Task: estimate the GW (G0W0@r2SCAN) result for Bi1 Fe1 O3 [R3m].
Answer: calculated band gap 2.84 eV

Task: estimate the DFT-HSE06 result for benitoite-type KCdP3O9.
Answer: calculated band gap 6.27 eV

Task: estimate the DFT-HSE06 result for Pd1 Si2 Sn1 Sr1 [I4mm].
Answer: calculated band gap 0.00 eV

Task: estimate the DFT-HSE06 result for Pa2 Pu1 Rb3 Te6 [C2/m].
Answer: calculated band gap 0.00 eV

Task: estimate the DFT-HSE06 result for Bi1 In1 Sr1 [Pnma].
Answer: calculated band gap 0.00 eV

Q: What does DFT-HSE06 give for As2 Hf1 Sr1 [R-3m]?
A: The calculated band gap is 0.00 eV.

Q: What does DFT-HSE06 give for C8H12N6O7 [P2_1]?
A: The calculated band gap is 3.43 eV.

Q: What does DFT-HSE06 give for Ag1 Hg3 O6 Sb1 [R-3c]?
A: The calculated band gap is 2.14 eV.

Task: estimate the DFT-HSE06 result for Ag1 C2 La1 O6 [C2/c].
Answer: calculated band gap 4.95 eV

Task: estimate the DFT-HSE06 result for I1 Se4 V1 [C2/c].
Answer: calculated band gap 0.00 eV

Task: estimate the DFT-r2SCAN result for Ag1 Hf1 Zn14 [Amm2].
Answer: calculated band gap 0.00 eV

Task: estimate the DFT-HSE06 result for F6 Li2 Mg1 Tl2 [R-3m].
Answer: calculated band gap 5.59 eV

Q: What does DFT-HSE06 give for CsSmSe4 [P4/nbm] (remark: 4f levels left out)?
A: The calculated band gap is 1.31 eV.

Q: What does DFT-HSE06 give for NiPdSn [P21/m]?
A: The calculated band gap is 0.00 eV.

Q: What does DFT-HSE06 give for C10H6N2O4 [C2/c]?
A: The calculated band gap is 3.42 eV.

Q: What does DFT-HSE06 give for Ti3Se2S4 [P3m1]?
A: The calculated band gap is 0.00 eV.

Q: What does DFT-HSE06 give for Bi1 Br6 Sb1 [C2]?
A: The calculated band gap is 2.97 eV.

Task: estimate the DFT-HSE06 result for Ge2 O7 Sn2 [P-1].
Answer: calculated band gap 3.09 eV

Q: What does DFT-HSE06 give for C5H9NS2 [P-1]?
A: The calculated band gap is 4.06 eV.

Task: estimate the DFT-HSE06 result for Cs2NpSe4 [I4/mmm].
Answer: calculated band gap 0.00 eV

Q: What does DFT-HSE06 give for Fe4 Mg1 O16 P4 [P-1]?
A: The calculated band gap is 2.46 eV.

Q: What does DFT-r2SCAN give for Ca1 O13 Si3 Y4 [P6_3]?
A: The calculated band gap is 5.49 eV.

Task: estimate the DFT-HSE06 result for MnPO4·H2O [C2/c].
Answer: calculated band gap 3.83 eV

Task: estimate the DFT-HSE06 result for CsGdNiS3 [P21/m].
Answer: calculated band gap 1.07 eV

Task: estimate the r2SCAN+rVV10 result for La2 N2 Sb3 Y4 [I4/mmm].
Answer: calculated band gap 0.00 eV

Q: What does DFT-HSE06 give for Ac2 Hf1 S6 Tl2 [C2/m]?
A: The calculated band gap is 2.30 eV.

Task: estimate the DFT-HSE06 result for Ac1 O6 Pa2 [P-3m1].
Answer: calculated band gap 0.00 eV

Q: What does DFT-HSE06 give for As2 Ca1 Eu2 O1 Yb1 [Immm]?
A: The calculated band gap is 0.10 eV.

Task: estimate the DFT-HSE06 result for NaMg2AlS4 [I-42m].
Answer: calculated band gap 4.47 eV

Task: estimate the DFT-HSE06 result for C1 N2 Nd2 O2 [P-3m1] (remark: 4f levels left out).
Answer: calculated band gap 4.97 eV

Task: estimate the DFT-HSE06 result for Ge2 O6 Sr1 Zn1 [C2/c].
Answer: calculated band gap 4.72 eV

Task: estimate the DFT-HSE06 result for Ba1 F8 Na2 W1 [P-1].
Answer: calculated band gap 2.33 eV